First-principles data

We ran r²SCAN on an O atom (neighbours Ga at 1.79 Å (which has 4 O), Zn at 1.90 Å (4 O), In at 2.15 Å (6 O)) in a-InGaZnO₄ (cooling rate 3 K/ps) (quenched structure 5, no defects) (remark: not checked against measurements; a learned potential made the glass) and found that its initial-state O 1s binding energy relative to the average for oxygen in the defect-free film is 0.00 eV.
When SiH₂CH₃ on Ni(111) is calculated with RPBE//rev-vdW-DF2 (remark: the same calculation in rev-vdW-DF2 missed its lab check), the ΔE_f (vs. CH₄(g), SiH₄(g), H₂(g)) is -0.73 eV.
We ran DD-RSH-CAM on a Fe interstitial in Se1 Zn1 (remark: a lower state may be missing; this method missed its lab check on levels) and found that its ZPL energy for hole capture by the +1 charge state is 2.14 eV, its Franck–Condon shift for hole capture at charge +1 is 0.45 eV, its photoluminescence peak energy for radiative recombination of a valence-band hole with the defect in charge state +1 is 1.70 eV and its photoluminescence linewidth at 300 K for recombination of a valence-band hole with the defect in charge state +1 is 0.37 eV.
When the gas-phase reaction SiMe(OMe)3 → SiMe(OMe)2 + OMe is calculated with PBE0-D3(BJ), the r(Si-O), leaving ligand, reactant geometry is 1.642 Å, the Σ(Wiberg-Mayer bond orders) to the leaving ligand is 0.75, the relaxed force constant of the dissociating bond is 454 N/m, the Bader charge of the leaving ligand in the reactant is -0.83 e and the ΔE_elec for dissociation into unrelaxed fragments is 503 kJ/mol.
When adsorbed C₂H₆ on Si/Ti-terminated Ti₅Si₃(0001) is calculated with rev-vdW-DF2 (remark: the program warned about an electronic state), the r_max(C–H), adsorbate-internal bonds is 1.12 Å and the intramolecular C–C bond length of the adsorbed species is 1.52 Å.
We ran PBEsol on r2SCAN+rVV10 geometries on a (001)-oriented TiO₂/ZrO₂ superlattice in the rutile structure (1 and 3 cation planes in turn, stress-free, space group Cmmm, the ideal rutile cell's axes a ≤ b) (remark: this method missed its lab check) and found that its high-frequency dielectric constant along a is 5.51, its b-axis optical permittivity is 5.51 and its ε_∞ (E ∥ c) is 6.22.
We ran transition-state theory on rev-vdW-DF2//r2SCAN+rVV10 on the reaction O-[C5H13O2Si]* + Hf(NMe2)4 → O-Hf(NMe2)3* + [C5H13O2Si]NMe2* (Hf(NMe2)4 = tetrakis(dimethylamido)hafnium) at a full inhibitor layer of trimethoxy(propyl)silane (bound by Si(nPr)(OMe)3 + H* → SiC5H13O2* + CH4O; 2.5 per nm²) on amorphous HfO₂ surface with an OH density of 6.7 nm⁻² (in-plane cell area 1.19 nm², pressure of the gas 10 Pa) (remark: not checked against measurements; from a constrained structure, not a true saddle; one patch of a glass that a learned potential made; with estimated vibrations) and found that its log10 of the surface reaction rate constant relative to the adsorbed state, k in s⁻¹, T = 250 °C is -27.3.
We ran r2SCAN+rVV10 on polar orthorhombic (Pca21) ZrO2 with In on 3.12% of the cation sites and Nb on 3.12% of the cation sites (stress-free, one quasi-random Zr30InNbO64 cell, uniform polarization reversal with the polar and spacer layers swapping roles) (remark: not checked against measurements; the band's highest image may be no saddle; another path to the same state is lower) and found that its ΔE_sw (switching barrier) is 96.9 meV per formula unit.
We ran r2SCAN+rVV10 on a substrate-free Hf₀.₅Zr₀.₅O₂ film 8 cation layers thick, cut parallel to the (110) plane of the monoclinic P21/c crystal (alternating Hf/Zr layers, coverage of 3 H₂O per 38 Å² surface cell on each side) (remark: not checked against measurements; sensitive to the arrangement of H) and found that its average bond length of 3-fold coordinated O at the surface with the higher vacuum level is 2.09 Å, its ⟨q_Bader⟩ of O bound to 3 cations at the higher-E_vac surface is -1.30 e, its mean d(cation–OH) for OH bonded to 1 cation on the face with higher E_vac is 2.11 Å, its average net Bader charge of OH with 1 cation neighbor at the higher-vacuum-level surface is -0.70 e, its mean bond length of OH with 2 nearest-neighbour cations at the face of higher vacuum energy is 2.14 Å and its average Bader charge q(OH) at sites with 2 nearest-neighbour cations on the face of higher vacuum level is -0.68 e.
We ran r²SCAN on the 16 O atoms (those within 4 Å of the defect) at an O vacancy holding two H (charge 0; as two H on metals; the missing O was bonded to 4 In; nearest metals In at 1.9 Å, In at 2.2 Å, In at 2.4 Å, In at 2.4 Å and Ga at 3.4 Å) in amorphous In-Ga-Zn oxide (In:Ga:Zn = 3:1:2) (remark: not checked against measurements; a learned potential made the glass) and found that its mean initial-state O 1s core-level shift (CLS) in binding energy vs. the same atoms without the defect is 0.02 eV.
We ran B3LYP-D4/C-PCM on the third intermediate in the aqueous cleavage of the Ge-O bond of GeF3-OGe(OH)3 (a cluster model of GeO2) by H3PO4 (3 further explicit waters, etchant at 1 mol/L, associative path; at this point: adduct) and found that its Ge–O(leaving group) distance is 1.995 Å.
We ran ωB97M-V//ωB97X-D3(BJ) on the PdI⁻ + I dissociation channel of isolated PdI₂⁻ (remark: not checked against measurements) and found that its dissociation energy at 0 K is 3.21 eV.
We ran RPBE//rev-vdW-DF2 on the reaction CH2CH* + O* → C2H2* + OH* on Pt(111) (remark: not checked against measurements) and found that its reaction energy for separately adsorbed reactants and products is 0.00 eV.
We ran r2SCAN on r2SCAN+rVV10 geometries on F-doped 180° (010) domain wall (F on the O site) in the polar orthorhombic Pca2_1 phase of Hf₀.₅Zr₀.₅O₂ (DW with no tetragonal-mode reversal or polar-layer shift, alternating (001) cation planes, charge state +1, 3-coordinate O site at (0.25, 0.75, 0.25) of the nonpolar parent, 53 Å² of DW per defect, DW migration with O kept inside its cation tetrahedron) (remark: not checked against measurements) and found that its pristine-wall migration barrier for the same area of wall is 0.158 eV.
When the gas-phase dissociation Mo(CO)5(PMe3) → Mo(CO)5 + PMe3 is calculated with PBE0-D3(BJ)//ωB97X-D3(BJ) (remark: not checked against measurements), the bond strength (BDE, 0 K) is 2.07 eV.
When the reaction RuCp2 → Ru(C5H5)* + C5H5* (dissociative adsorption) on bare Ru(0001) surface (in-plane supercell area 1.01 nm²) is calculated with r2SCAN+rVV10 (remark: crowded by its periodic images; the saddle covers only a later part of the step; the saddle may be that of another motion), the TS bond length r(Ru–C), shortest of 5 bonds broken in the reaction is 2.44 Å, the length of the longest of 5 scissile Ru–C bonds in the TS geometry is 4.78 Å and the lower bound on the TS imaginary frequency is 50 1/cm.
When the reaction Al(PMe3)* + 3 F* → AlF3(PMe3)(g) at the added Al atom (originally bonded to 5 F) on alpha-AlF₃ (011̄2) slab with one surplus AlF₃ formula unit on the surface (1.92 nm² slab cell) is calculated with HSE06-D3(BJ)//r2SCAN+rVV10 (remark: not checked against measurements; a state may be metastable), the energy to desorb the etch product is 2.51 eV.
We ran ωB97M-V/SMD//B3LYP-D4 on the aqueous cleavage of the Sn-O bond of Sn(CH3)(OH)2-OSn(OH)2CH3 (a cluster model of a tin-oxo resist) by H2O2 (keeping its O-O bond) (extra explicit waters: 3, etchant: 1 M, path: new group binds to the metal first) (remark: this method missed its lab check; the change with temperature is unreliable; the metal has fewer neighbors than in many solids, so may react far more easily than its film; the metal may hold too few waters; ωB97M-V's barriers on metals are below measured ones; forms with a further bridge, which can be much lower, were left out) and found that its activation free energy at 80 °C (largest rise from the reactants or any earlier minimum) is 34.6 kJ/mol and its log10 k (Eyring, per bond, k in s⁻¹, 80 °C, 1 M etchant) is 7.7.
When an O vacancy near the interface of Si2N2O on Si(001) (2.8 Å into the amorphous Si2N2O from interface 2, at a site bonded to 2 Si) is calculated with HSE06 (remark: one site in one model; one charge is only metastable; this method missed its lab check), the ε(+1/0) − E_VBM, Si is -0.06 eV, the (+1/0) charge transition level below the CBM of Si is 1.19 eV, the thermodynamic transition level ε(+1/0) relative to the valence band maximum of amorphous Si₂N₂O is 1.62 eV and the E_c − E(+1/0), amorphous Si₂N₂O is 3.39 eV.
When the aqueous cleavage of the Si-H bond of Si-H at a corner of a ten-atom cage cut from silicon and capped with H, as on a (111) face (a cluster model of silicon) by water (3 additional explicit water molecules, pure water, associative mechanism) is calculated with ωB97M-V/C-PCM//B3LYP-D4 (remark: this method missed its lab check; in ωB97M-V/SMD it lies below a neighboring minimum, so is no barrier from that side), the Gibbs free energy of the first transition state (Si-O bond formation and 2 H transfers) relative to the separated reactants at 25 °C is 125.7 kJ/mol.
When a Sn atom occupying a Si lattice site adjacent to a F interstitial in α-quartz SiO₂ (charge 0, spin 1/2, about C1 symmetry, nucleus: F with 1 Sn at 2.02 Å and 1 O at 2.06 Å, part of the defect, 2.06 Å from the atom with the most spin) is calculated with r2SCAN on HSE06 geometries (remark: HSE06, which gave the structure, may spread the hole too far; in a test radical the isotropic part was over 25% off the all-electron value), the Fermi contact hyperfine constant for ¹⁹F is 346 MHz and the ¹⁹F dipolar hyperfine coupling T (A∥ = A_iso + 2T) is 527 MHz.
When one impact of a neutral 25 eV Ar atom on bare Cu(111) surface (0° off normal, aimed 0.1 Å from the center of the most open top-layer hollow, initial line of flight 1.36 and 1.47 Å from two top Cu atoms, T_sub = 0 K, depth w.r.t. the uppermost host atom (+ below, − above)) is calculated with r2SCAN molecular dynamics (remark: one trajectory, not a mean), the potential energy change at 36.6 fs is 13.47 eV, the potential energy change at 78.4 fs is 11.17 eV, the potential energy change at 106.8 fs is 13.48 eV, the potential energy change at 129.2 fs is 14.59 eV, the potential energy change at 149.5 fs is 12.66 eV and the potential energy change at 169.3 fs is 10.90 eV.
When the dissociation of an isolated GeFBr₃ molecule into GeFBr₂ and Br⁻ upon capture of a free electron is calculated with r2SCAN-D4//ωB97X-D3(BJ) (remark: not checked against measurements), the thermochemical threshold at 0 K is -0.21 eV.
We ran PBE0-D3(BJ)//ωB97X-D3(BJ) on gaseous Re(O)H (name: hydridooxorhenium) (remark: a ground state's spin is unsure) and found that its electronic energy of the S = 2 state relative to the S = 1 state is -0.09 eV.